Calculated properties

Compound, System, Method, Remark, Energy change on moving the atom from the ninth to the sixth layer [eV]
"clean Si(001)-2×1, strained by −1.5% in its plane", "neutral Pb atom on Si's site, 2.29 nm² cell", rev-vdW-DF2//r2SCAN+rVV10, r2SCAN+rVV10 missed its lab check, -0.04